Within DFT-HSE06, monoclinic PdSeS(010) [P2_1/c] (8.5 Å film) is found to have an ionization potential of 5.28 eV.
Within PBE+D3(BJ), an iodine-on-tellurium substitution in trigonal MoSTe [P-3m1] (under -0.8% of biaxial strain in the (0001) plane (on the ordered crystal's own axes), 25% I) is found to have a lattice constant a of 3.292 Å, a lattice constant c of 13.10 Å, a mean distance from the doped site to its 3 nearest neighbours of 2.850 Å and a change in volume per atom of 1.169 %.
Within DFT-PBE, orthorhombic CaZrGa2Pb2(010) [Amm2] (8.7 Å film) is found to have a work function of 3.75 eV.
In6Se5S [Cm] was studied in PET-OMat-S+D3(BJ) (machine-learned potential), where its volume equals 28.8 Å³ per atom.
Within rev-vdW-DF2, a magnesium-on-bismuth substitution in hexagonal BiTaSe4 [P-6m2] (under -1.5% of biaxial strain in the (0001) plane, 1 in 4) (remark: doubtful: it includes the strain energy of another functional's geometry) is found to have a substitution energy of -1.72 eV.
Within DFT-PBEsol, trigonal CaAl2PbSi(11-20) [P3m1] (6.5 Å film) (remark: doubtful: it includes the strain energy of another functional's geometry) is found to have a surface energy of 0.71 J/m².
A germanium-on-phosphorus substitution in rhombohedral Al5PAs4 [R3m] (1 in 4) was studied in DFT-PBE (remark: doubtful), where its net spin moment of the cell equals 0.487 μB and its largest spin moment on one atom equals 0.067 μB.
hexagonal ZrN [P6_3/mmc] was studied in DFT-PBEsol, where its density of states within about 0.2 eV of the Fermi level equals 0.301 states/eV per atom.
Within HSE06+D3(BJ), AsI3 [P-31m] is found to have a theoretical smallest direct gap of 2.547 eV.
A germanium-on-indium substitution in hexagonal CuInS2 [P6_3/mmc] (1 in 8) was studied in PBE+D3, where its theoretical gap between filled and empty levels equals 0.000 eV.
Within DFT-PBEsol, orthorhombic TaMo(010) [Cmmm] (11.5 Å film) is found to have a density of states within about 0.2 eV of the Fermi level of 0.822 states/eV per atom.
Within MACE-MPA-0 (machine-learned potential), an oxygen-on-nitrogen substitution (next to 3 Al and 1 Ga) in monoclinic GaAlNP [Pm] (1 in 8) is found to have a substitution energy of -2.70 eV.
Ga2Al3P3As2 [Cm] was studied in DFT-PBEsol, where its shortest distance between two atoms equals 2.361 Å.
monoclinic WMo2AlN4 [Cm] was studied in PET-OMat-S (machine-learned potential), where its lowest optical phonon at the zone centre (negative if imaginary) equals 98.43 cm⁻¹.
In the lab, Al0.5In0.5N (alloy, wurtzite, P63mc) shows an optical gap of 2.56 eV (film, sputtered on sapphire, degenerate n-type 10^20-10^21 cm-3, Burstein-Moss shifted). Within HSE06@PBE, the (11-20) surface of InAlN2 [R3m] (9.9 Å film) is found to have a theoretical band gap of 1.97 eV.
tetragonal TiIrO4 [P-42_1m] was studied in DFT-PBEsol, where its lattice constant a equals 4.614 Å and its lattice constant c equals 5.943 Å.
Within DFT-r2SCAN, trigonal CdZnS2(11-20) [P3m1] (5.9 Å film) is found to have an ionization potential of 6.33 eV.
Within RPBE, a (0001) film of Ir2Ni (about 13 Å thick ({111} on the underlying cubic axes), with Pd for the outermost Ir) is found to have a density of states within about 0.2 eV of the Fermi level of 1.450 states/eV per atom, a spin polarisation near the Fermi level of -30.15 % and a largest spin moment on one atom of 0.506 μB.
tetragonal Co2Sb [P4/nmm] was studied in DFT-PBEsol, where its theoretical band gap equals 0.00 eV.
tetragonal HfZrNbN3 [I4mm] was studied in vdW-DF, where its density of states within about 0.4 eV of the Fermi level equals 0.334 states/eV per atom.
Within DFT-r2SCAN, tetragonal BaPd2Bi2 [P4/mmm] is found to have a lattice constant a of 4.643 Å, a lattice constant c of 6.445 Å, a density of 9.181 g/cm³, a mean distance to the nearest neighbour of 2.976 Å and a mean distance from Bi to its 6 nearest neighbours of 2.941 Å.
The (001) facet of karrooite (MgTi2O5) [Cmcm] (5.1 Å film) was studied in DFT (LDA) (remark: doubtful: it includes the strain energy of another functional's geometry), where its surface energy equals 1.70 J/m².
triclinic InGaAl6B4As12 [P1] was studied in DFT-PBE, where its formation energy equals -0.12 eV per atom.
hexagonal ZnSnN2(11-20) [P-6m2] (5.4 Å film) was studied in PBE+D3 (remark: doubtful: it includes the strain energy of another functional's geometry), where its surface energy equals 1.14 J/m².
A freestanding sheet of rhombohedral HfZrN2I2 [R3m] (1 layer) was studied in HSEsol, where its theoretical smallest direct gap equals 2.877 eV.
Within rev-vdW-DF2, Cl substituting for S (next to 3 Ge and 3 Sc) in Sc2Ge2S5 [P-3m1] (1 in 20) is found to have a substitution energy of 0.62 eV.
Within DFT (LDA), orthorhombic TaNbP2 [Imm2] is found to have a theoretical gap between filled and empty levels of 0.000 eV.
A neutral sulfur vacancy (site 7 of 7) in monoclinic NbW3S7Se [Pm] (24-atom cell) was studied in PBE+D3(BJ), where its density of states within about 0.4 eV of the Fermi level equals 0.214 states/eV per atom.
orthorhombic WMoSi4(100) [Cmmm] (4.5 Å film) was studied in DFT-PBE, where its work function equals 4.28 eV.
A neutral nitrogen vacancy in SD-Li2PNO2 (48-atom cell, from the pure elements) was studied in r2SCAN+D3(BJ)-ATM (remark: doubtful: it includes the strain energy of another functional's geometry), where its formation energy equals 4.44 eV.
Measurements on bulk TiO2 (rutile, P42/mnm) find a smallest direct gap of 3.2 eV. The (110) surface of rutile TiO2 [P42/mnm] (6.4 Å film) was studied in DFT-HSE06, where its theoretical smallest direct gap equals 4.121 eV.
Within r2SCAN+rVV10, a bismuth-on-tin substitution (site 2 of 2) in orthorhombic Sn3GeO8 [Immm] (1 in 6) (remark: doubtful: it includes the strain energy of another functional's geometry) is found to have a substitution energy of 3.57 eV.